Calculated properties

[r2SCAN ΔSCF on r2SCAN+rVV10 geometries] hydroxylated m-HfO₂(-111) slab with 2.3 singly coordinated and 2.3 bridge-bonded OH groups per nm² of surface, surface Hf atom (bonded to 6 O, and to S of the adsorbate; 2.0 Å below the adsorbate-free surface's top heavy atom; one of 2 alike) beside the adsorbed product of the step OH* + EtSH → SEt* + H2O, adsorption density 0.76 nm⁻² (remark: its lab check passed, but had no case like this; its calibration, in a metal, may not carry over; the product may have lower forms; less sure for a transition metal in a compound): Hf 4f7/2 core ionization energy (relative to the vacuum level of the surface with no adsorbate, calibrated using one experimental peak) = 21.29 eV
[PBEsol ΔSCF on r2SCAN+rVV10 geometries] α-cristobalite SiO₂(101) slab with single (Q3) silanols at a coverage of 4.9 nm⁻², Hf atom (in ClH2HfO2; bonded to 2 O and Cl, and to 2 O of the surface) of the adsorbed product of the step O-HfCl2(OH)* + H2O → O-HfCl(OH)2* + HCl (earlier: HfCl4 binds at O-H and loses Cl as HCl, then H2O replaces the grafted group's Cl with OH, releasing HCl), adsorption density 0.61 nm⁻² (remark: its lab check passed, but had no case like this; its calibration, in a metal, may not carry over; the product may have lower forms; less sure for a transition metal in a compound): Hf 4f7/2 core ionization energy (relative to the vacuum level of the surface with no adsorbate, calibrated using one experimental peak) = 22.75 eV
[PBEsol ΔSCF on r2SCAN+rVV10 geometries] gaseous hafnium tetraiodide (HfI4), Hf atom (bonded to 4 I), free gas-phase molecule (remark: its lab check passed, but lacked some of these elements; its calibration, in a metal, may not carry over; less sure for a transition metal in a compound): vacuum-referenced Hf 4f7/2 core-level binding energy calibrated against one experimental peak = 22.96 eV
[PBEsol ΔSCF on r2SCAN+rVV10 geometries] amorphous Si₃N₄ surface with 4.3 NH₂ and 4.3 NH groups per nm², Hf atom (in Br3Hf; bonded to 3 Br, and to 2 N of the surface) of reacted HfBr4 (split into Br3Hf (on N) and Br (on Si)), adsorption density 0.86 nm⁻² (remark: its lab check passed, but had no case like this; one small patch, and a learned potential made the glass; the surface is metastable, as it has a lower form; its calibration, in a metal, may not carry over; other products may be lower; less sure, as electrons probably drifted into a level that the hole pulls down; less sure for a transition metal in a compound): Hf 4f7/2 core ionization energy (relative to the vacuum level of the surface with no adsorbate, calibrated using one experimental peak) = 20.61 eV
[HSE06 ΔSCF on r2SCAN+rVV10 geometries] Si(100)-(2×1) with the dangling bond of every dimer atom saturated by one H, Hf atom (in C9H24HfN3; bonded to 3 N, and to Si of the surface) of the adsorbed product of the step Si-H* + Hf(NEtMe)4 → Si-Hf(NEtMe)3* + HNEtMe, adsorption density 0.85 nm⁻² (remark: its lab check passed, but had no case like this; its calibration, in a metal, may not carry over; the product may have lower forms; less sure for a transition metal in a compound): Hf 4f7/2 core ionization energy (relative to the vacuum level of the surface with no adsorbate, calibrated using one experimental peak) = 19.99 eV
[RPBE ΔSCF on r2SCAN+rVV10 geometries] Ru(0001) slab with an ordered (2×2) overlayer of O adatoms in threefold hcp positions (¼ monolayer), Hf atom (bonded to 4 Br, and to O and 2 Ru of the surface) of intact adsorbed HfBr4, adsorption density 0.99 nm⁻² (remark: its lab check passed, but had no case like this; partly dissociated, with a bond stretched by over 18%; its calibration, in a metal, may not carry over; a bond of the surface opens; less sure for a transition metal in a compound): Hf 4f7/2 BE (vs. E_F, one-point calibration to experiment) = 15.61 eV
[RPBE ΔSCF on r2SCAN+rVV10 geometries] p(2×2)-O/Ir(111) (0.25 ML, fcc hollow), Hf atom (bonded to 4 I, and to O and 2 Ir of the surface) of intact adsorbed HfI4, adsorption density 0.98 nm⁻² (remark: its lab check passed, but had no case like this; partly dissociated, with a bond stretched by over 18%; its calibration, in a metal, may not carry over; at best metastable, as a reacted form is lower; a bond of the surface opens; less sure for a transition metal in a compound): Hf 4f7/2 BE (vs. E_F, one-point calibration to experiment) = 14.99 eV
[r2SCAN ΔSCF on r2SCAN+rVV10 geometries] clean Mo(110), Hf atom (bonded to 4 F, and to Mo of the surface) of intact adsorbed HfF4, adsorption density 0.89 nm⁻² (remark: its lab check passed, but had no case like this; its calibration, in a metal, may not carry over; less sure for a transition metal in a compound): Hf 4f7/2 BE (vs. E_F, one-point calibration to experiment) = 15.79 eV
[PBEsol ΔSCF on r2SCAN+rVV10 geometries] gaseous tetraisopropoxohafnium (Hf(OiPr)4), Hf atom (bonded to 4 O), free gas-phase molecule (remark: its lab check passed, but lacked some of these elements; its calibration, in a metal, may not carry over; less sure for a transition metal in a compound): vacuum-referenced Hf 4f7/2 core-level binding energy calibrated against one experimental peak = 20.90 eV
[PBEsol ΔSCF on r2SCAN+rVV10 geometries] bare monoclinic-phase ZrO₂ (-111) substrate, Hf atom (in Cl3Hf; bonded to 3 Cl, and to 2 O of the surface) of the adsorbed product of the step HfCl4 → HfCl3* + Cl*, adsorption density 0.75 nm⁻² (remark: its lab check passed, but had no case like this; its calibration, in a metal, may not carry over; the product may have lower forms; less sure for a transition metal in a compound): Hf 4f7/2 core ionization energy (relative to the vacuum level of the surface with no adsorbate, calibrated using one experimental peak) = 21.74 eV
[PBEsol ΔSCF on r2SCAN+rVV10 geometries] O-terminated TiN(111) (1 ML of O on the sites of the next N layer, with H on one third of the O atoms), Hf atom (bonded to 4 O, and to O of the surface) of intact adsorbed Hf(OMe)4, adsorption density 1.08 nm⁻² (remark: its lab check passed, but had no case like this; an idealized termination; its calibration, in a metal, may not carry over; the hole is probably overscreened in this small cell; less sure for a transition metal in a compound): Hf 4f7/2 BE (vs. E_F, one-point calibration to experiment) = 16.62 eV
[PBEsol ΔSCF on r2SCAN+rVV10 geometries] gaseous bis(cyclopentadienyl)dimethylhafnium (HfCp2Me2), Hf atom (bonded to 12 C), free gas-phase molecule (remark: its lab check passed, but lacked some of these elements; its calibration, in a metal, may not carry over; less sure for a transition metal in a compound): vacuum-referenced Hf 4f7/2 core-level binding energy calibrated against one experimental peak = 20.79 eV
[PBEsol ΔSCF on r2SCAN+rVV10 geometries] bare amorphous InGaZnO₄ substrate, Hf atom (bonded to 4 N, and to 2 O of the surface) of intact adsorbed Hf(NMe2)4, adsorption density 0.86 nm⁻² (remark: its lab check passed, but had no case like this; one small patch, and a learned potential made the glass; partly dissociated, with a bond stretched by over 18%; its calibration, in a metal, may not carry over; less sure for a transition metal in a compound): Hf 4f7/2 core ionization energy (relative to the vacuum level of the surface with no adsorbate, calibrated using one experimental peak) = 21.91 eV